DFT results

* tetragonal HgNa₂S₄Si (I4̄): r2SCAN+rVV10 energy above competing phases 35 meV/atom
* orthorhombic BaLi₂Sn (Pmmn): r2SCAN+rVV10 energy above competing phases -36 meV/atom, states at Fermi level 0.07 per eV per atom